a vacuum-separated Hf₀.₅Zr₀.₅O₂ (101) slab containing 5 cation planes and constructed from the tetragonal structure (space group P42/nmc) (indexed on a 3.6 × 3.6 × 5.2 Å cell, Hf and Zr in alternate planes, with 6 H2O taken up on each face per 45 Å² cell) was studied in r2SCAN+rVV10 (remark: not checked against measurements; some molecules are loosely bound and turn easily; sensitive to the arrangement of H), where its spacing between cation layers 1 and 2 (counted from the face with the higher vacuum level) equals 2.975 Å, its spacing between cation layers 2 and 3 (counted from the face with the higher vacuum level) equals 2.960 Å, its spacing between cation layers 3 and 4 (counted from the face with the higher vacuum level) equals 2.958 Å and its spacing between cation layers 4 and 5 (counted from the face with the higher vacuum level) equals 2.976 Å.

Within r2SCAN, N_Si at a Si dangling-bond site backed by three C atoms near the SiO₂/4H-SiC{0001} interface (0.8 Å into the 4H-SiC from interface 1, the Si face, (0001), of 4H-SiC against SiO2) (remark: one site in one model; shallow levels aren't counted) is found to have a stable charge with the Fermi level at the VBM of 4H-SiC of 1 e and a stable charge with the Fermi level at the CBM of 4H-SiC of 0.00 e.

Within detailed balance with unit sticking on RPBE//rev-vdW-DF2, O₃ adsorbed on the Ir (111) facet (remark: the same calculation in rev-vdW-DF2 missed its lab check on binding energies; some starts fell apart, so it may be short-lived) is found to have a log10 of the desorption rate constant in s⁻¹ (200 °C) of -1.5, a log10 of the desorption rate constant in s⁻¹ (300 °C) of 1.6 and a log10 of the desorption rate constant in s⁻¹ (400 °C) of 3.7.

Within scalar-relativistic r2SCAN, an isolated pair of neutral Zr and Pt atoms (lowest electronic state found) is found to have an energy of the next electron configuration found above the lowest (0.35 Å apart) of 0.69 eV, an energy of the next electron configuration found above the lowest (0.4 Å apart) of 0.02 eV, an energy of the next electron configuration found above the lowest (0.45 Å apart) of 0.69 eV, an energy of the next electron configuration found above the lowest (0.5 Å apart) of 0.13 eV, an energy of the next electron configuration found above the lowest (0.6 Å apart) of 0.28 eV and an energy of the next electron configuration found above the lowest (0.7 Å apart) of 0.17 eV.

Within PBEsol ΔSCF on HSE06 geometries, a Si atom (bonded to 4 O at 1.61 to 1.64 Å; 5.6 Å from the defect's centre; 5.3 Å into the amorphous SiO2 from the interface) at interstitial H (charge -1; 3.0 Å into the amorphous SiO2 from the interface) in a stack of bilayer of a-HfO₂ on top of a-SiO₂ (remark: atoms' shifts narrowly missed their lab check; one small model of the interface; includes a wider rearrangement of the stack; the frozen core made Si's shifts 12% too large in test molecules) is found to have a core-level Si 2p binding-energy shift (relative to the same atom without the defect) of -0.01 eV, an initial-state part of the Si 2p shift (relative to the same atom without the defect) of 0.00 eV and a final-state (screening) part of the Si 2p shift (relative to the same atom without the defect) of -0.01 eV.

Within ωB97M-V//ωB97X-D3(BJ), the gas-phase DI channel e⁻ + IrHCl₃ → 2e⁻ + IrCl₃⁺ + H (remark: not checked against measurements; a ground state's spin is unsure) is found to have a thermochemical threshold energy at 0 K of 12.19 eV.

4H-SiC (space group P6₃mc) with 0.781% of the Si atoms replaced by P (3.8×10²⁰ cm⁻³) (periodic array of neutral dopants, site beside 4 C (quasi-cubic), at the undoped r2SCAN lattice, site symmetry 3m, no spin-orbit coupling) was studied in LAK on r2SCAN geometries (remark: not checked against measurements; another form is close in energy, and other methods may prefer it), where its Fermi level above the conduction band edge (undoped host with as many electrons in jellium) equals 0.207 eV.

Within r2SCAN ΔSCF on r2SCAN+rVV10 geometries, an O atom (in C4H11O3Si; bonded to H and Si; accepting an H bond from O) of the adsorbed product of the step O-Si(OEt)3* + H2O → O-Si(OH)(OEt)2* + EtOH (earlier: Si(OEt)4 binds at O-H and loses OEt as EtOH) on α-cristobalite SiO₂ (101) with silanol number αOH = 4.9 nm⁻² (single silanols) (coverage 0.61 per nm²) (remark: its lab check passed, but had no case like this; the product may have lower forms) is found to have a core-level O 1s binding energy (from the vacuum level of the adsorbate-free surface, calibrated to one measured line) of 538.85 eV, a core-level O 1s binding-energy shift (relative to the substrate's own line) of 0.88 eV, an initial-state part of the O 1s shift (relative to the substrate's own line) of 0.40 eV and a final-state (screening) part of the O 1s shift (relative to the substrate's own line) of 0.48 eV.